First-principles data

Cs6AlAs3 (cesium aluminum arsenide) [P21/m, #11] was studied in r2SCAN+rVV10 shifted to the HSE06 gap, where its refractive index along the b axis at 589 nm equals 3.03, its 589 nm refractive index for polarization 10° off the c-axis equals 3.30 and its refractive index at 589 nm nearly normal to the bc plane equals 3.83.
ZnPtIrO6 (zinc platinum iridium oxide) [P-31c, #163] was studied in r2SCAN shifted to the HSE06 gap, where its ordinary index no at 589 nm (E ⊥ c) equals 2.67 and its nc(589 nm) equals 1.57.
C17H20O [Cc] was studied in r2SCAN+rVV10 shifted to the HSE06 gap, where its 589 nm refractive index for polarization 20° off the c-axis equals 1.64, its refractive index along the b axis at 589 nm equals 1.75 and its 589 nm refractive index along an indicatrix axis inclined at 18° to a equals 1.80.
CsNiIrBr6 (cesium nickel iridium bromide) [P312, #149] was studied in r2SCAN+U+rVV10 shifted to the HSE06 gap, where its ordinary index no at 589 nm (E ⊥ c) equals 2.04 and its nc(589 nm) equals 1.96.
Within r2SCAN+rVV10 shifted to the HSE06 gap, Ca2AlO3Cl [P4/nmm, #129] is found to have an ordinary index no at 589 nm (E ⊥ c) of 1.80 and a nc(589 nm) of 1.83.
Within r2SCAN+rVV10 shifted to the HSE06 gap, Ta2Sb2S7 [Imm2, #44] is found to have a refractive index along the a axis at 589 nm of 3.02, a refractive index along the b axis at 589 nm of 4.48 and a nc(589 nm) of 2.40.
Rb2PtSe2 (rubidium platinum selenide) [Immm, #71] was studied in r2SCAN+rVV10 shifted to the HSE06 gap, where its refractive index along the a axis at 589 nm equals 2.92, its refractive index along the b axis at 589 nm equals 2.52 and its nc(589 nm) equals 2.08.
C21H13N3O2 [P-1] was studied in r2SCAN+rVV10 shifted to the HSE06 gap, where its 589 nm refractive index along an indicatrix axis inclined at 32° to a equals 1.71, its real part of the refractive index at 589 nm with the electric field 42° off the b axis equals 2.15 and its 589 nm refractive index for polarization 12° off the c-axis equals 2.39.
Within r2SCAN+U+rVV10 shifted to the HSE06 gap, CsCoRhCl6 (cesium cobalt rhodium chloride) [C2, #5] is found to have a nc(589 nm) of 1.85, a refractive index along the a axis at 589 nm of 1.90 and a refractive index along the b axis at 589 nm of 1.90.
C11H11AgN2O3S [P-1, #2] was studied in r2SCAN+rVV10 shifted to the HSE06 gap, where its 589 nm refractive index for polarization 48° off the c-axis equals 1.66, its 589 nm refractive index along an indicatrix axis inclined at 51° to a equals 1.92 and its real part of the refractive index at 589 nm with the electric field 40° off the b axis equals 1.96.
Within r2SCAN+rVV10 shifted to the HSE06 gap, Rb3TlI4 [I4/mmm] is found to have an ordinary index no at 589 nm (E ⊥ c) of 1.94 and a nc(589 nm) of 1.92.
MgInUCl6 (magnesium indium uranium chloride) [P-31c, #163] was studied in r2SCAN+U shifted to the HSE06 gap, where its ordinary index no at 589 nm (E ⊥ c) equals 1.87 and its nc(589 nm) equals 1.85.
Within r2SCAN shifted to the HSE06 gap, CaMgTi2O6 (calcium magnesium titanium oxide) [R3, #146] is found to have an ordinary index no at 589 nm (E ⊥ c) of 2.15 and a nc(589 nm) of 1.99.
Within r2SCAN+rVV10 shifted to the HSE06 gap, C20H10F2N2O2 [P-1, #2] is found to have a 589 nm refractive index along an indicatrix axis inclined at 52° to a of 1.62, a 589 nm refractive index along an indicatrix axis inclined at 40° to a of 1.80 and a 589 nm refractive index for polarization 31° off the c-axis of 2.23.
Within r2SCAN shifted to the HSE06 gap, CaZrO3 [Pnma] is found to have a refractive index along the a axis at 589 nm of 2.02, a refractive index along the b axis at 589 nm of 2.08 and a nc(589 nm) of 2.08. Experiment gives CaZrO3 (Pnma) a refractive index of 2.05 (orthorhombic perovskite, at 589 nm, least principal value) and a refractive index of 2.06 (orthorhombic perovskite, at 589 nm, greatest principal value).
Within r2SCAN+rVV10 shifted to the HSE06 gap, EuAl2Se4 (europium aluminum selenide) [Cccm, #66] is found to have a refractive index along the a axis at 589 nm of 2.31, a refractive index along the b axis at 589 nm of 2.24 and a nc(589 nm) of 2.24.